Simulation summary

According to PBE0-D3(BJ)//ωB97X-D3(BJ), the gas-phase dissociative electron attachment e⁻ + HiPr-amd → (CH3)2CHNHC(CH3)NC(CH3)2 + H⁻ (parent molecule: N,N'-diisopropylacetamidine) (remark: not checked against measurements) has a reaction threshold energy from thermochemistry at 0 K of 2.90 eV. According to r2SCAN-D4//ωB97X-D3(BJ), the gas-phase ion-pair formation e⁻ + MoMeF4 → MoF4⁻ + CH3⁺ + e⁻ (remark: not checked against measurements) has a reaction threshold energy from thermochemistry at 0 K of 9.87 eV. At the CCSD(T)//ωB97X-D3(BJ) level, the gas-phase dissociative ionization e⁻ + MeCH=NH → CH3CHN + H⁺ + 2 e⁻ (parent molecule: ethanimine) shows a reaction threshold energy from thermochemistry at 0 K of 17.40 eV. According to B2GP-PLYP-D3(BJ)//ωB97X-D3(BJ), the gas-phase dissociative ionization e⁻ + AlH2(OEt) → AlH2⁺ + OEt + 2 e⁻ (remark: not checked against measurements; a structure keeps a stray imaginary mode) has a reaction threshold energy from thermochemistry at 0 K of 12.02 eV. At the ωB97M-V//ωB97X-D3(BJ) level, the gas-phase dissociative electron attachment e⁻ + CF3CH2OH → CF3 + CH2OH⁻ (parent molecule: 2,2,2-trifluoroethanol) (remark: not checked against measurements) shows a reaction threshold energy from thermochemistry at 0 K of 4.34 eV. At the PBE0-D3(BJ)//ωB97X-D3(BJ) level, the gas-phase dissociative ionization e⁻ + GeF4(PMe3) → GeF4 + PMe3⁺ + 2 e⁻ (remark: not checked against measurements) shows a reaction threshold energy from thermochemistry at 0 K of 8.53 eV. According to B2GP-PLYP-D3(BJ)//ωB97X-D3(BJ), the gas-phase dissociative electron attachment e⁻ + SiCl(OMe)3 → SiCl(OMe)2 + OCH3⁻ (remark: not checked against measurements) has a reaction threshold energy from thermochemistry at 0 K of 3.73 eV. At the CCSD(T)//ωB97X-D3(BJ) level, electron-impact ion-pair formation from gas-phase SiH₃ giving SiH₂⁺ and H⁻ (remark: not checked against measurements) shows a reaction threshold energy from thermochemistry at 0 K of 11.31 eV.